DFT results

Calculations on PbCa2Cl6 (space group P-31m) with rev-vdW-DF2 yield a theoretical minimum direct band gap of 3.944 eV. Calculations on Ga3NbAl4 (space group I4/mmm) with PBEsol yield a volume per atom of 16 Å³ per atom. Calculations on CrNaSe2 (space group P-3m1) with PET-OMat-S (machine-learned potential) yield a single-crystal elastic constant C44 of 21.91 GPa, a Poisson's ratio ν_H in the Hill approximation of 0.257, an aggregate compressional wave velocity V_P of 4.237 km s⁻¹, an aggregate shear-wave velocity V_S of 2.423 km s⁻¹ and a Debye temperature derived from elastic moduli of 289.4 K. With r2SCAN0, we obtain for Mg2SnSe4 (space group Cmc21) a theoretical E_g of 1.7 eV. Calculations on Zr3Sc6SO2 (space group C2/m) ([001], [010] shear strain component = +4.5%) with HISS+SOC yield a theoretical E_g of 0.0 eV. With LDA, we obtain for Au6Si (space group P4/mmm) (remark: doubtful) a DOS near E_F (about ±0.2 eV) of 0.326 states/eV per atom. Calculations on a 2D slab of MoWS3Te (+1.6% in-plane biaxial strain) with HSE06@PBE yield a theoretical E_g of 1.6 eV. Calculations on a sheet of AlSe (+1% biaxial strain in its plane) with PBEsol yield a frequency of the lowest Γ-point optical mode (negative values denote imaginary frequencies) of 57.90 cm-1. Calculations on HfSTe (space group R-3m) (at 4 GPa) with rev-vdW-DF2 yield a volume per atom of 24 Å³ per atom. Calculations on PbCdMg3SeTe4 (space group Cm) with PBEsol yield a modulus of rigidity (Hill average) of 4.38 GPa, a polycrystalline Young's modulus (Hill) of 12.62 GPa, a Poisson's ratio ν_H in the Hill approximation of 0.442, an aggregate compressional wave velocity V_P of 2.974 km s⁻¹ and an aggregate shear-wave velocity V_S of 0.961 km s⁻¹. Calculations on Cu3ClI2 (space group Imm2) with r2SCAN (remark: without LO-TO splitting) yield a highest Γ-point phonon frequency of 208 cm-1. With MACE-MPA-0 (machine-learned potential), we obtain for TiCu2BaS4 (space group I222) (remark: without LO-TO splitting) a highest Γ-point phonon frequency of 378 cm-1. With rev-vdW-DF2, we obtain for SnHf4S10 (space group C2/m) a volume per atom of 22 Å³ per atom. With r2SCAN, we obtain for In5ReLa (space group P4/mmm) a volume per atom of 25 Å³ per atom. Calculations on rhombohedral Bi2Te3 (space group R-3m) (under uniaxial strain of +0.8% in the [0001] direction) with GFN1-xTB (tight binding) yield a strain-induced change in total energy of 0.164 meV per atom and an axial stress under uniaxial loading (tensile positive) of 0.209 GPa. Calculations on Y3C (space group R-3m) (at 1.5 GPa) with LAK yield a theoretical E_g of 0.0 eV. Calculations on C9H8ClNO3 (space group P-1) (at 1.5 GPa) with GW (G₀W₀@r2SCAN) yield a theoretical E_g of 5.3 eV. With BEEF-vdW, we obtain for AlB2-type CrB2 (remark: doubtful) a frequency of the lowest Γ-point optical mode (negative values denote imaginary frequencies) of 429.4 cm-1. With PBEsol, we obtain for Ni3IrY2 (space group R-3m) a frequency of the lowest Γ-point optical mode (negative values denote imaginary frequencies) of 106.8 cm-1. Calculations on Sc6MnGeN (space group F-43m) with PET-OMat-S (machine-learned potential) yield a bulk modulus of 81 GPa. With LDA, we obtain for Al2NiLu (space group Cmcm) (remark: doubtful: it includes the strain energy of another functional's geometry) a formation energy of -0.7 eV/atom. Calculations on C2Cl3N (space group Cmc21) (at 3 GPa) with HSE06+D3 yield a theoretical E_g of 5.7 eV. Calculations on C8H7BrO2 (space group P-1) (+1% isotropic strain within the (001) plane) with rVV10 yield a strain-induced change in total energy of 0.048 meV per atom and a mean in-plane normal stress in the tension-positive convention of 0.143 GPa. Calculations on SrCa3Cu4 (space group P3m1) with LDA (remark: doubtful: it includes the strain energy of another functional's geometry) yield a formation energy of 0.0 eV/atom. With PET-MAD-S 1.6 (machine-learned potential), we obtain for GaY3O6 (space group Cmc21) a volume per atom of 13 Å³ per atom. Calculations on Ga2Ru3Mo3 (space group R3m) with r2SCAN yield a volume per atom of 14 Å³ per atom. Calculations on Sn4Ru (space group P3121) with r2SCAN yield a volumetric mass density of 8.267 g/cm³, a ⟨d_NN⟩ of 2.748 Å, an a of 6.784 Å, a unit-cell parameter c of 8.706 Å and an avg. NN distance at the Ru site (8 neighbors) of 2.753 Å. Calculations on ordered Hf0.75Zr0.25O2 (space group P-4m2) (biaxially strained by -3% in the (110) plane, cell otherwise fixed) with PBEsol (remark: without LO-TO splitting) yield a highest Γ-point phonon frequency of 720 cm-1. Calculations on AuMn5 (space group Cmmm) with LDA yield a DOS near E_F (about ±0.4 eV) of 1.335 states/eV per atom and a largest atomic spin magnetic moment of 3.426 Bohr magnetons. With r2SCAN, we obtain for Pd2BaSb2 (space group I4/mmm) (under uniaxial strain of +1.2% in the [100] direction) a DOS near E_F (about ±0.2 eV) of 0.404 states/eV per atom, a strain-induced change in total energy of 1.055 meV per atom and an axial stress under uniaxial loading (tensile positive) of 1.164 GPa. Calculations on Sn2TaS4Se2 (space group C2/m) with rVV10 yield a DOS near E_F (about ±0.2 eV) of 0.273 states/eV per atom. Calculations on MoCs3O3H3 (space group R3) (using the Cs3MoO3F3 cell parameters) with HSE06 yield a theoretical E_g of 4.0 eV.